First-principles data

C<sub>13</sub>H<sub>13</sub>NO<sub>2</sub>S (P2<sub>1</sub>, #4) by r²SCAN+rVV10 -> electron effective mass along a 2.6 mₑ, b-axis electron effective mass 8.5 mₑ, m<sub>e</sub>* (⊥ ab) 44 mₑ
KLu(SO<sub>4</sub>)<sub>2</sub> (R-3, #148) by DFT (r2SCAN) -> electron mass m* in the basal (ab) plane 0.51 mₑ, m<sub>e</sub>* along c 0.53 mₑ
Li<sub>6</sub>Pu<sub>2</sub>O<sub>7</sub> (P-1, #2) by DFT (r2SCAN) -> electron effective mass at 4° from c* 45 mₑ
Cs<sub>2</sub>Sr<sub>2</sub>BiP (P4mm, #99) by r²SCAN+rVV10 -> electron mass m* in the basal (ab) plane 0.22 mₑ, m<sub>e</sub>* along c 0.27 mₑ
CuMg<sub>30</sub>AlO<sub>32</sub> (P4/mmm, #123) by DFT (r2SCAN) -> electron mass m* in the basal (ab) plane 0.38 mₑ, m<sub>e</sub>* along c 0.39 mₑ
C<sub>20</sub>H<sub>16</sub>FeN<sub>6</sub>O<sub>10</sub> (P-1, #2) by r²SCAN+rVV10 -> m<sub>e</sub>* at 17° from c 2.5 mₑ, m<sub>e</sub>* at 16° from [1−10] 6.8 mₑ, m<sub>e</sub>* at 14° from [110] 11 mₑ
Gd2SiI2 (P-3m1) by r²SCAN+rVV10 -> electron mass m* in the basal (ab) plane 0.27 mₑ, m<sub>e</sub>* along c 1.4 mₑ
Na2BiAcF8 (Pmmm) by DFT (r2SCAN) -> electron effective mass along a 0.62 mₑ, b-axis electron effective mass 0.97 mₑ, m<sub>e</sub>* along c 2.5 mₑ
K2EuBe2F8 (R-3m) by DFT (r2SCAN) -> electron mass m* in the basal (ab) plane 0.53 mₑ, m<sub>e</sub>* along c 0.80 mₑ
LiCm<sub>2</sub>RuO<sub>6</sub> (P2<sub>1</sub>/c, #14) by DFT (r2SCAN) -> b-axis electron effective mass 1.5 mₑ, electron effective mass at 4° from c* 2.0 mₑ, electron effective mass along a direction 4° from [100] 2.6 mₑ
CsV<sub>2</sub>O<sub>5</sub> (P2<sub>1</sub>/c, #14) by r²SCAN+U -> b-axis electron effective mass 8.8 mₑ, electron effective mass at 2° from c* 15 mₑ
Mg<sub>2</sub>V<sub>2</sub>O<sub>7</sub> (P-1, #2) by DFT (r2SCAN) -> m<sub>e</sub>* at 20° from the (010) plane normal 7.6 mₑ, m<sub>e</sub>* at 25° from c 15 mₑ, m<sub>e</sub>* (38° from a*) 18 mₑ
YInTe<sub>2</sub> (C2/m, #12) by r²SCAN+rVV10 -> electron effective mass at 12° from c* 0.39 mₑ, b-axis electron effective mass 0.55 mₑ, electron effective mass along a direction 12° from [100] 1.1 mₑ
Cs2PdF5 (P4/mmm) by DFT (r2SCAN) -> m<sub>e</sub>* along c 0.26 mₑ
C<sub>7</sub>H<sub>10</sub>AgClN<sub>2</sub>O<sub>4</sub> (P-1, #2) by r²SCAN+rVV10 -> m<sub>e</sub>* at 9° from c 4.8 mₑ, electron effective mass along a direction 17° from [100] 11 mₑ, m<sub>e</sub>* at 19° from the (010) plane normal 22 mₑ
Fe2ZrF8 (C2/m) by r²SCAN+U -> m<sub>e</sub>* at 6° from c 2.4 mₑ, m<sub>e</sub>* (6° from a*) 6.0 mₑ, b-axis electron effective mass 7.8 mₑ